Simulation summary

| formula | space group | case | theory | result |
|---|---|---|---|---|
| Ag2ZnSiSe4 | Pc | - | r2SCAN+rVV10 | magnetization M 0.00 μB per atom |
| Fe-Co-Au compound Fe₂CoAu | P4/nmm, tetragonal | - | r²SCAN | K0 170 GPa |
| MgPdSe2 | P42/mmc | (001) surface | r²SCAN | surface formation energy 0.61 J/m2 |
| Ca3HfP2Se2 | R-3m | - | r2SCAN+rVV10 | ΔEf -1.86 eV atom⁻¹ |
| BaPdSnSe4 | I4/mcm | - | r²SCAN | ΔEf -0.98 eV atom⁻¹ |
| La4Os12Ir3As49 | R-3 | - | r²SCAN | ΔEf -0.46 eV atom⁻¹ |
| Ba3FeW2O12 | C2/c | - | r2SCAN+U | shear modulus 24 GPa; Young's modulus E 64 GPa |
| SbO₂(OH) | P1̄, triclinic | - | HSE06 | calculated VBM–CBM gap 3.66 eV |
| Li₂SrRuSi (lithium strontium ruthenium silicide) | P4/nmm, tetragonal | (0 0 1) face, a different cut | r²SCAN | surface formation energy 0.45 J/m2 |
| Co₅Al₄Ge₂ (cobalt aluminum germanide) | P3̄m1, trigonal | - | r²SCAN | theoretical density 6.83 g/cm3; formation energy with respect to competing phases 53 meV/atom; cohesive energy 4.52 eV atom⁻¹; N(EF) 0.28 per eV per atom |
| Cu₂Ga₂Si₃P₄S₄ | P4̄, tetragonal | - | derived from a search for surface states (r2SCAN) | semilocal Eg(surface)/Eg(bulk) 100 % |
| Ta4C3 | P63/mmc | - | r²SCAN | K0 297 GPa |